Calculated properties

[Boltzmann transport at a constant relaxation time (r²SCAN's bands fitted to HSE06's, with spin-orbit coupling)] Cu2O2SSc2Se (No. 99), temperature: 600, bands: hse06, doping: 21: p-type Seebeck coefficient S (CRTA, p = 10²¹ cm⁻³, T = 600 K) = 155 μV K⁻¹, hole transport effective mass at 600 K and a carrier density of 10²¹ cm⁻³ = 0.94 m₀, hole complexity factor at 600 K and p = 10²¹ cm⁻³ = 6.3, maximum p-type power factor at 600 K (τ = 10 fs) = 72.2 μW/(cm K²), maximum p-type power factor along the best axis at 600 K (τ = 10 fs) = 109.2 μW/(cm K²), peak σS² along the most favourable axis relative to σS² along the least favourable axis at equal p-type doping (600 K) = 67.3
[Boltzmann transport at a constant relaxation time (r²SCAN's bands fitted to HSE06's, with spin-orbit coupling)] PtO2 (platinum oxide) (No. 64), temperature: 600, bands: hse06, doping: 21: p-type Seebeck coefficient S (CRTA, p = 10²¹ cm⁻³, T = 600 K) = 255 μV K⁻¹, hole transport effective mass at 600 K and a carrier density of 10²¹ cm⁻³ = 3.66 m₀, hole complexity factor at 600 K and p = 10²¹ cm⁻³ = 3.0, maximum p-type power factor at 600 K (τ = 10 fs) = 50.2 μW/(cm K²), maximum p-type power factor along the best axis at 600 K (τ = 10 fs) = 77.0 μW/(cm K²), peak σS² along the most favourable axis relative to σS² along the least favourable axis at equal p-type doping (600 K) = 33.0
[Boltzmann transport at a constant relaxation time (r²SCAN's bands fitted to HSE06's, with spin-orbit coupling)] TiS3 (P21/m), temperature: 600, bands: hse06, doping: 21: p-type Seebeck coefficient S (CRTA, p = 10²¹ cm⁻³, T = 600 K) = 87 μV K⁻¹, hole transport effective mass at 600 K and a carrier density of 10²¹ cm⁻³ = 0.99 m₀, hole complexity factor at 600 K and p = 10²¹ cm⁻³ = 1.9, maximum p-type power factor at 600 K (τ = 10 fs) = 17.4 μW/(cm K²), maximum p-type power factor along the best axis at 600 K (τ = 10 fs) = 70.3 μW/(cm K²), peak σS² along the most favourable axis relative to σS² along the least favourable axis at equal p-type doping (600 K) = 52.9
[Boltzmann transport at a constant relaxation time (r²SCAN's bands fitted to HSE06's, with spin-orbit coupling)] KHf2SbSe6 (P-31m), temperature: 600, bands: hse06, doping: 21: p-type Seebeck coefficient S (CRTA, p = 10²¹ cm⁻³, T = 600 K) = 91 μV K⁻¹, hole transport effective mass at 600 K and a carrier density of 10²¹ cm⁻³ = 0.95 m₀, hole complexity factor at 600 K and p = 10²¹ cm⁻³ = 2.2, maximum p-type power factor at 600 K (τ = 10 fs) = 38.4 μW/(cm K²), maximum p-type power factor along the best axis at 600 K (τ = 10 fs) = 57.5 μW/(cm K²), peak σS² along the most favourable axis relative to σS² along the least favourable axis at equal p-type doping (600 K) = 109.7